Relaxed structures from a DFT study of interstitial Ni at the P core of the 90° Shockley partial in GaP (F-43m)

They can include metastable forms and reference structures, such as a clean host or a free molecule. Learned potentials proposed many of the starting structures, and made any amorphous part.

The defect in the dipole's cell (Ga288NiP288, charge -3, net moment 1 μB), relaxed in r2SCAN:
577
Lattice="18.8726 -18.9398 0.0166 21.1277 18.9398 -0.0294 0 0 15.4207" pbc="T T T"
P 19.628 -16.183 0.02
Ga 21.829 -15.378 0.019
P 15.046 -13.048 0.018
P 21.741 -13.013 0.009
Ga 17.277 -12.246 0.016
P 10.549 -9.876 0.026
P 17.268 -9.875 0.011
Ga 19.5 -9.08 0.006
P 19.549 -6.715 0.005
Ga 8.271 -5.874 0.019
P 34.904 -3.694 0.006
P 21.903 -3.552 0
P 8.186 -3.512 0.018
Ga 3.674 -2.75 0.022
Ga 17.5 -2.766 -0.001
Ga 24.137 -2.745 -0.005
P 17.823 -0.415 -0.001
P 24.407 -0.39 0.011
P 36.773 -0.433 -0.006
Ga 1.081 0.393 0.033
Ga 26.655 0.403 0.029
P 34.021 2.669 -0.002
P 20.322 2.754 -0.004
P 27.011 2.753 0.021
Ga 36.25 3.517 -0.011
Ga 15.999 3.603 -0.006
Ga 22.564 3.559 0.004
P 16.072 5.943 -0.01
P 22.676 5.922 -0.003
P 29.393 5.867 0.032
Ga 18.278 6.717 -0.012
Ga 24.917 6.711 0.009
Ga 31.649 6.657 0.017
P 18.303 9.066 -0.016
P 24.954 9.078 -0.001
Ga 20.512 9.865 -0.011
Ga 27.192 9.87 0.007
P 20.481 12.219 -0.013
P 27.171 12.24 -0.005
Ga 16.082 12.918 -0.014
Ga 22.691 13.022 -0.011
P 22.594 15.378 -0.011
Ga 18.168 16.148 -0.02
P 3.329 -0.396 0.084
Ga 34.534 0.325 0.079
Ga 7.6 0.398 0.052
Ga 29.321 3.47 0.08
Ga 13.381 0.589 0.234
Ga 11.16 0.591 1.298
P 11.778 -3.432 1.791
Ni 31.609 -1.423 1.793
P 10.544 2.837 1.825
P 16.304 -16.185 1.947
Ga 18.518 -15.383 1.949
P 18.42 -13.019 1.942
P 25.039 -12.969 1.911
Ga 13.897 -12.277 1.949
Ga 20.636 -12.226 1.937
P 13.907 -9.882 1.938
P 20.616 -9.863 1.931
P 27.224 -9.839 1.901
Ga 16.15 -9.082 1.941
Ga 22.831 -9.058 1.927
Ga 29.446 -9.107 1.905
P 29.442 -6.773 1.901
P 16.198 -6.706 1.942
P 22.873 -6.702 1.923
P 9.455 -6.631 1.941
Ga 31.65 -6.047 1.913
Ga 18.446 -5.922 1.934
Ga 25.095 -5.911 1.913
Ga 11.715 -5.822 1.875
P 31.663 -3.716 1.912
P 18.572 -3.557 1.94
P 25.204 -3.557 1.909
Ga 33.871 -2.854 1.931
Ga 20.822 -2.754 1.928
Ga 27.428 -2.767 1.913
Ga 14.128 -2.705 1.904
P 21.086 -0.397 1.939
P 27.747 -0.428 1.908
Ga 23.329 0.413 1.927
Ga 37.802 0.393 1.924
P 4.067 2.77 1.93
P 17.032 2.75 1.921
P 23.658 2.767 1.936
Ga 32.818 3.375 1.941
Ga 19.246 3.549 1.926
Ga 6.234 3.622 1.893
Ga 12.708 3.676 1.893
P 32.786 5.807 1.929
P 19.357 5.91 1.917
P 26.032 5.92 1.94
P 12.758 6.003 1.911
Ga 14.978 6.714 1.915
Ga 21.576 6.714 1.924
Ga 8.366 6.762 1.866
P 14.992 9.052 1.914
P 21.618 9.077 1.919
P 28.33 9.075 1.936
Ga 17.2 9.83 1.918
Ga 23.841 9.88 1.924
P 17.178 12.172 1.922
P 23.823 12.244 1.92
Ga 19.365 13.002 1.915
Ga 26.049 13.054 1.924
P 19.268 15.355 1.916
Ga 21.452 16.168 1.914
P 21.157 18.529 1.927
Ga 9.438 -9.032 1.954
P 4.843 -3.522 1.956
Ga 7.071 -2.677 1.985
P 33.591 -0.527 2.013
P 14.629 -0.388 1.976
Ga 4.466 0.415 1.993
Ga 16.826 0.387 1.951
P 30.495 2.582 1.971
Ga 25.939 3.547 1.961
Ga 28.298 6.68 1.963
P 6.752 -0.32 2.107
Ga 30.07 0.201 2.353
P 11.312 -0.348 3.523
Ga 26.134 -9.071 3.835
P 26.155 -6.729 3.838
P 12.818 -6.64 3.837
Ga 28.374 -5.985 3.828
Ga 21.786 -5.91 3.849
P 28.443 -3.667 3.807
P 21.91 -3.552 3.848
Ga 24.144 -2.755 3.836
Ga 30.578 -2.671 3.826
Ga 10.762 -2.643 3.771
P 24.395 -0.4 3.842
Ga 26.637 0.367 3.803
P 13.733 2.765 3.809
P 7.275 2.899 3.843
Ga 15.944 3.537 3.841
Ga 9.471 3.672 3.769
P 16.044 5.895 3.839
P 9.463 6.011 3.788
Ga 18.258 6.684 3.845
Ga 11.67 6.763 3.836
P 18.295 9.038 3.842
P 11.669 9.097 3.832
P 24.974 9.105 3.849
Ga 13.891 9.83 3.836
Ga 20.502 9.854 3.845
P 13.881 12.166 3.832
P 20.475 12.212 3.842
P 27.226 12.303 3.846
Ga 16.076 12.961 3.845
Ga 22.683 13.016 3.845
P 22.579 15.374 3.844
Ga 18.171 16.169 3.846
P 19.641 -16.173 3.882
Ga 21.845 -15.373 3.878
P 15.076 -13.019 3.875
P 21.745 -13.013 3.866
Ga 17.302 -12.229 3.871
Ga 23.949 -12.211 3.854
P 10.558 -9.872 3.873
P 17.283 -9.863 3.865
P 23.923 -9.856 3.851
Ga 19.512 -9.074 3.86
Ga 12.792 -9.037 3.857
P 19.558 -6.712 3.856
Ga 15.085 -5.882 3.868
Ga 8.345 -5.767 3.874
P 34.891 -3.638 3.877
P 15.181 -3.511 3.876
P 8.369 -3.353 3.88
Ga 3.653 -2.755 3.873
Ga 17.473 -2.749 3.867
P 3.325 -0.397 3.878
P 17.798 -0.399 3.923
P 36.808 -0.406 3.882
Ga 1.094 0.405 3.87
Ga 13.522 0.385 3.886
Ga 20.041 0.399 3.888
Ga 34.578 0.396 3.851
P 27.072 2.717 3.875
P 34.081 2.735 3.867
P 20.325 2.756 3.856
Ga 29.431 3.409 3.908
Ga 22.564 3.564 3.856
Ga 36.303 3.553 3.851
P 29.426 5.832 3.887
P 22.683 5.931 3.851
Ga 24.922 6.732 3.855
Ga 31.673 6.662 3.85
Ga 27.216 9.915 3.851
Ga 7.734 0.594 4.106
P 29.77 -0.532 4.664
Ga 9.95 0.587 5.166
P 31.623 -3.64 5.727
Ga 27.393 -2.851 5.722
P 27.742 -0.524 5.673
P 33.532 -0.435 5.713
P 10.516 2.836 5.679
Ga 12.717 3.587 5.743
Ga 8.37 6.756 5.732
P 16.309 -16.179 5.825
Ga 18.524 -15.383 5.818
P 18.421 -13.017 5.805
P 25.037 -12.966 5.797
Ga 13.946 -12.221 5.802
Ga 20.638 -12.227 5.798
P 20.613 -9.865 5.79
P 13.929 -9.843 5.786
P 27.229 -9.838 5.764
Ga 16.17 -9.065 5.792
Ga 22.827 -9.064 5.778
Ga 29.444 -9.079 5.776
Ga 9.44 -9.031 5.796
P 16.215 -6.699 5.784
P 22.863 -6.71 5.778
P 29.449 -6.744 5.769
P 9.455 -6.633 5.799
Ga 31.653 -5.976 5.758
Ga 18.461 -5.918 5.785
Ga 25.083 -5.933 5.767
Ga 11.713 -5.823 5.784
P 18.591 -3.558 5.781
P 25.174 -3.586 5.768
P 4.819 -3.545 5.792
P 11.765 -3.43 5.78
Ga 20.841 -2.755 5.779
Ga 33.768 -2.805 5.764
Ga 7.033 -2.69 5.79
Ga 14.086 -2.683 5.826
P 21.137 -0.402 5.791
Ga 4.303 0.406 5.84
Ga 16.665 0.395 5.842
Ga 23.37 0.414 5.777
Ga 37.84 0.404 5.813
P 17.009 2.747 5.777
P 4.056 2.775 5.799
P 23.666 2.77 5.777
Ga 19.235 3.54 5.777
Ga 32.939 3.548 5.806
Ga 6.234 3.624 5.794
Ga 25.94 3.553 5.766
P 12.747 5.943 5.751
P 19.352 5.903 5.774
P 26.033 5.926 5.776
P 32.842 5.919 5.785
Ga 14.962 6.696 5.762
Ga 21.572 6.709 5.774
Ga 28.292 6.701 5.776
P 14.987 9.041 5.756
P 21.615 9.07 5.771
P 28.328 9.089 5.775
Ga 17.197 9.824 5.765
Ga 23.838 9.872 5.773
P 17.179 12.168 5.76
P 23.815 12.234 5.771
Ga 19.368 13.003 5.77
Ga 26.038 13.038 5.768
P 19.278 15.36 5.77
Ga 21.464 16.175 5.779
P 21.206 18.541 5.797
P 6.493 -0.374 5.864
P 14.373 -0.329 5.946
P 30.703 2.719 5.872
Ga 31.346 0.405 6.074
P 9.802 -0.369 7.371
Ga 10.411 -2.664 7.619
Ga 26.74 0.411 7.643
Ga 34.561 0.378 7.628
Ga 9.488 3.643 7.624
Ga 21.832 -15.376 7.743
P 15.065 -13.026 7.739
P 21.743 -13.011 7.729
Ga 17.293 -12.234 7.735
Ga 23.938 -12.179 7.714
P 10.555 -9.852 7.731
P 17.277 -9.863 7.725
P 23.924 -9.829 7.709
Ga 12.802 -9.06 7.718
Ga 19.508 -9.074 7.72
Ga 26.142 -9.049 7.692
P 12.847 -6.678 7.694
P 19.555 -6.709 7.717
P 26.174 -6.699 7.697
Ga 8.273 -5.873 7.728
Ga 15.106 -5.908 7.715
Ga 21.786 -5.91 7.71
Ga 28.395 -5.932 7.699
P 28.458 -3.576 7.689
P 34.879 -3.65 7.666
P 8.188 -3.511 7.729
P 15.234 -3.546 7.709
P 21.914 -3.548 7.711
Ga 30.696 -2.905 7.742
Ga 17.505 -2.763 7.713
Ga 3.678 -2.749 7.737
Ga 24.152 -2.745 7.697
P 17.829 -0.414 7.714
P 24.465 -0.391 7.679
P 36.775 -0.423 7.731
Ga 20.062 0.396 7.707
P 34.063 2.721 7.744
P 7.33 2.786 7.699
P 20.323 2.753 7.704
P 27.07 2.761 7.68
P 13.804 2.888 7.697
Ga 29.385 3.51 7.709
Ga 36.295 3.541 7.739
Ga 15.997 3.603 7.701
Ga 22.564 3.559 7.701
P 16.072 5.942 7.69
P 22.677 5.922 7.702
P 29.409 5.897 7.703
P 9.459 5.985 7.654
Ga 11.669 6.736 7.676
Ga 18.278 6.716 7.699
Ga 24.916 6.714 7.702
Ga 31.665 6.691 7.704
P 11.668 9.075 7.679
P 18.306 9.064 7.695
P 24.956 9.081 7.702
Ga 13.887 9.819 7.676
Ga 20.513 9.865 7.698
Ga 27.191 9.877 7.702
P 13.871 12.157 7.665
P 20.485 12.22 7.697
P 27.172 12.245 7.699
Ga 16.069 12.947 7.674
Ga 22.694 13.023 7.701
P 22.599 15.379 7.704
Ga 18.16 16.152 7.694
P 19.63 -16.18 7.757
P 3.335 -0.394 7.809
Ga 1.09 0.398 7.788
Ga 7.601 0.4 7.765
Ga 13.38 0.588 7.946
P 31.294 -0.63 8.208
Ga 11.16 0.591 9.008
P 33.267 -0.627 9.31
P 11.779 -3.43 9.503
P 10.545 2.836 9.534
P 25.039 -12.969 9.626
P 20.611 -9.869 9.646
P 27.22 -9.84 9.617
Ga 22.828 -9.059 9.64
Ga 29.438 -9.106 9.625
P 29.437 -6.771 9.626
P 22.874 -6.701 9.636
Ga 31.662 -6.098 9.643
Ga 18.448 -5.923 9.647
Ga 25.097 -5.906 9.626
Ga 11.716 -5.819 9.589
P 25.207 -3.547 9.627
Ga 33.793 -2.932 9.599
Ga 20.833 -2.752 9.639
Ga 27.434 -2.768 9.624
Ga 14.129 -2.703 9.616
P 21.123 -0.397 9.643
P 27.683 -0.407 9.609
Ga 23.385 0.409 9.618
P 4.072 2.768 9.648
P 17.034 2.752 9.629
P 23.668 2.767 9.624
Ga 32.757 3.425 9.645
Ga 19.249 3.55 9.635
Ga 25.941 3.55 9.617
Ga 6.237 3.622 9.607
Ga 12.708 3.675 9.602
P 32.764 5.836 9.631
P 19.359 5.91 9.627
P 26.033 5.924 9.628
P 12.76 6.002 9.619
Ga 14.981 6.709 9.614
Ga 21.58 6.713 9.631
Ga 28.288 6.707 9.636
Ga 8.365 6.761 9.581
P 14.995 9.044 9.601
P 21.62 9.075 9.628
P 28.326 9.092 9.631
Ga 17.196 9.84 9.618
Ga 23.844 9.876 9.631
P 17.168 12.186 9.611
P 23.824 12.24 9.631
Ga 19.361 13.001 9.619
Ga 26.051 13.049 9.634
P 19.265 15.348 9.621
Ga 21.446 16.168 9.625
P 21.112 18.52 9.65
P 16.28 -16.233 9.692
Ga 18.494 -15.402 9.686
P 18.404 -13.036 9.664
Ga 13.889 -12.286 9.666
Ga 20.624 -12.233 9.656
P 13.903 -9.888 9.654
Ga 16.146 -9.088 9.656
Ga 9.439 -9.026 9.663
P 16.199 -6.71 9.656
P 9.456 -6.628 9.652
P 31.653 -3.788 9.662
P 18.58 -3.557 9.652
P 4.845 -3.526 9.668
Ga 7.073 -2.679 9.697
P 14.631 -0.386 9.687
Ga 4.473 0.412 9.714
Ga 16.828 0.389 9.662
Ga 29.881 0.395 9.732
P 30.408 2.714 9.672
P 6.758 -0.322 9.82
Ga 37.71 0.326 9.753
P 11.313 -0.348 11.233
Ga 26.137 -9.057 11.549
P 12.816 -6.645 11.549
P 34.903 -3.628 11.548
Ga 10.761 -2.643 11.482
P 13.735 2.765 11.518
Ga 15.946 3.538 11.549
Ga 9.473 3.666 11.48
P 16.045 5.897 11.545
P 9.463 6.003 11.498
Ga 11.669 6.752 11.545
P 18.291 9.044 11.545
P 11.669 9.082 11.54
Ga 13.904 9.774 11.538
P 13.903 12.09 11.531
P 20.471 12.209 11.549
Ga 16.067 12.965 11.538
Ga 18.191 16.212 11.547
P 19.641 -16.189 11.597
Ga 21.842 -15.377 11.591
P 14.991 -13.141 11.589
P 21.743 -13.015 11.579
Ga 17.237 -12.297 11.586
Ga 23.947 -12.208 11.566
P 10.551 -9.873 11.588
P 17.253 -9.913 11.577
P 23.925 -9.849 11.563
Ga 19.488 -9.1 11.572
Ga 12.786 -9.045 11.572
P 19.55 -6.73 11.568
P 26.166 -6.705 11.554
Ga 15.082 -5.886 11.58
Ga 21.78 -5.915 11.562
Ga 28.386 -5.946 11.553
Ga 8.344 -5.771 11.587
P 21.915 -3.553 11.561
P 28.452 -3.592 11.556
P 15.181 -3.513 11.587
P 8.37 -3.357 11.592
Ga 3.649 -2.762 11.583
Ga 30.665 -2.844 11.563
Ga 17.474 -2.749 11.576
Ga 24.15 -2.744 11.557
P 30.816 -0.474 11.618
P 36.501 -0.463 11.579
P 3.316 -0.404 11.587
P 17.808 -0.399 11.629
P 24.431 -0.388 11.56
Ga 33.083 0.281 11.589
Ga 1.076 0.384 11.581
Ga 13.522 0.385 11.596
Ga 20.057 0.397 11.588
Ga 26.677 0.416 11.569
P 33.818 2.58 11.583
P 20.333 2.756 11.561
P 27.013 2.766 11.571
P 7.279 2.894 11.554
Ga 36.17 3.379 11.574
Ga 29.306 3.53 11.611
Ga 22.575 3.56 11.558
P 22.688 5.927 11.557
P 29.385 5.906 11.579
Ga 18.257 6.689 11.552
Ga 24.929 6.724 11.56
Ga 31.651 6.662 11.571
P 24.975 9.098 11.558
Ga 20.501 9.853 11.553
Ga 27.217 9.909 11.563
P 27.227 12.297 11.558
Ga 22.68 13.011 11.554
P 22.576 15.366 11.552
Ga 7.739 0.59 11.817
Ga 9.953 0.585 12.879
P 31.681 -3.817 13.423
Ga 37.727 0.32 13.406
P 10.518 2.833 13.39
Ga 8.366 6.746 13.44
P 16.268 -16.241 13.517
Ga 18.484 -15.41 13.51
P 18.399 -13.042 13.51
P 25.035 -12.973 13.505
Ga 13.878 -12.297 13.509
Ga 20.62 -12.238 13.503
P 13.899 -9.898 13.493
P 20.606 -9.872 13.499
P 27.22 -9.851 13.472
Ga 16.143 -9.099 13.499
Ga 22.824 -9.06 13.487
Ga 29.433 -9.105 13.481
Ga 9.437 -9.038 13.516
P 29.437 -6.775 13.477
P 16.202 -6.723 13.492
P 22.869 -6.701 13.489
P 9.453 -6.638 13.513
Ga 31.666 -6.115 13.458
Ga 18.449 -5.931 13.493
Ga 25.091 -5.905 13.482
Ga 11.71 -5.826 13.494
P 4.817 -3.551 13.502
P 18.584 -3.568 13.489
P 25.199 -3.547 13.487
P 11.765 -3.432 13.491
Ga 33.815 -2.949 13.505
Ga 20.834 -2.76 13.488
Ga 27.425 -2.767 13.489
Ga 7.031 -2.694 13.5
Ga 14.085 -2.683 13.535
P 21.138 -0.406 13.498
P 27.686 -0.411 13.523
Ga 4.304 0.4 13.542
Ga 16.667 0.397 13.546
Ga 23.373 0.413 13.493
P 30.392 2.685 13.545
P 4.061 2.769 13.504
P 17.012 2.75 13.486
P 23.655 2.77 13.495
Ga 32.732 3.405 13.528
Ga 19.241 3.541 13.484
Ga 6.236 3.619 13.501
Ga 12.72 3.583 13.454
Ga 25.918 3.562 13.508
P 32.756 5.821 13.507
P 12.75 5.937 13.46
P 19.353 5.905 13.481
P 26.026 5.93 13.498
Ga 14.967 6.683 13.476
Ga 21.576 6.706 13.484
Ga 28.284 6.702 13.519
P 14.992 9.023 13.474
P 21.614 9.068 13.481
P 28.323 9.088 13.498
Ga 17.194 9.827 13.471
Ga 23.839 9.866 13.485
P 17.171 12.173 13.465
P 23.813 12.227 13.481
Ga 19.363 13 13.478
Ga 26.037 13.031 13.48
P 19.272 15.348 13.472
Ga 21.453 16.171 13.481
P 21.149 18.527 13.485
P 6.493 -0.379 13.571
Ga 29.928 0.331 13.572
P 14.374 -0.329 13.654
P 33.281 -0.677 13.809
P 31.397 -0.647 15.076
P 9.801 -0.371 15.083
Ga 30.693 -2.912 15.302
Ga 10.41 -2.666 15.329
Ga 9.488 3.639 15.334
Ga 23.936 -12.181 15.419
P 23.922 -9.832 15.415
Ga 12.792 -9.076 15.423
Ga 26.138 -9.053 15.398
P 12.842 -6.69 15.4
P 26.17 -6.704 15.404
Ga 15.101 -5.915 15.421
Ga 21.78 -5.913 15.419
Ga 28.389 -5.939 15.4
P 15.229 -3.551 15.417
P 28.466 -3.593 15.401
Ga 20.054 0.397 15.411
P 7.33 2.784 15.407
P 13.805 2.888 15.409
P 9.458 5.98 15.363
Ga 11.67 6.727 15.384
P 11.67 9.064 15.384
Ga 13.892 9.797 15.399
P 13.883 12.128 15.394
